{"compound": "orthorhombic Ni3Rh3Ta2", "space_group": "Pmmm", "method": "r²SCAN", "density of states within about 0.4 eV of the Fermi level [states/eV per atom]": 0.553}